{"formula": "ZrPd₃Zn₂", "sg": "#164", "xc": "r²SCAN", "width of hyperbolic range [eV]": 0.00, "mean interband ε2 from 800 to 2500 nm": 37}
{"formula": "Ca₂Ni₃IrSb₄", "sg": "#115", "xc": "r²SCAN", "width of hyperbolic range [eV]": 0.00, "mean interband ε2 from 800 to 2500 nm": 32}
{"formula": "NdRhGe₂", "sg": "#63", "xc": "r²SCAN", "width of hyperbolic range [eV]": 0.00, "mean interband ε2 from 800 to 2500 nm": 22}
{"formula": "YbAuAl", "sg": "#62", "xc": "r²SCAN", "width of hyperbolic range [eV]": 0.00, "mean interband ε2 from 800 to 2500 nm": 45}
{"formula": "NbNi7As2", "sg": "I4/mmm", "xc": "r²SCAN", "width of hyperbolic range [eV]": 0.00, "mean interband ε2 from 800 to 2500 nm": 53}
{"formula": "Y₃Ir₂Ga₇", "sg": "#65", "xc": "r²SCAN", "width of hyperbolic range [eV]": 0.00, "mean interband ε2 from 800 to 2500 nm": 31}
{"formula": "ZrTiNb4", "sg": "P2/m", "xc": "r²SCAN", "width of hyperbolic range [eV]": 0.00, "mean interband ε2 from 800 to 2500 nm": 57}
{"formula": "ScHf₂Pd₃", "sg": "#123", "xc": "r²SCAN", "width of hyperbolic range [eV]": 0.00, "mean interband ε2 from 800 to 2500 nm": 23}
{"formula": "SrCaNi4Sn2", "sg": "P-6m2", "xc": "r²SCAN", "width of hyperbolic range [eV]": 0.51, "mean interband ε2 from 800 to 2500 nm": 8.6}
{"formula": "YSc2Al3", "sg": "P4/mmm", "xc": "r²SCAN", "width of hyperbolic range [eV]": 0.00, "mean interband ε2 from 800 to 2500 nm": 24}
{"formula": "Sc₂MnPd", "sg": "#123", "xc": "r²SCAN", "width of hyperbolic range [eV]": 0.00, "mean interband ε2 from 800 to 2500 nm": 19}
{"formula": "Pd₃Zn₅", "sg": "#65", "xc": "r²SCAN", "width of hyperbolic range [eV]": 0.00, "mean interband ε2 from 800 to 2500 nm": 29}
{"formula": "YPd₂ZnGa₂", "sg": "#164", "xc": "r²SCAN", "width of hyperbolic range [eV]": 0.00, "mean interband ε2 from 800 to 2500 nm": 34}
{"formula": "BaMg7Al5", "sg": "Imm2", "xc": "r²SCAN", "width of hyperbolic range [eV]": 0.00, "mean interband ε2 from 800 to 2500 nm": 69}
{"formula": "CaIn₂Bi₅", "sg": "#139", "xc": "r2SCAN+rVV10", "width of hyperbolic range [eV]": 0.00, "mean interband ε2 from 800 to 2500 nm": 59}
{"formula": "Sr₂Cu₄InGa₃", "sg": "#115", "xc": "r²SCAN", "width of hyperbolic range [eV]": 0.00, "mean interband ε2 from 800 to 2500 nm": 35}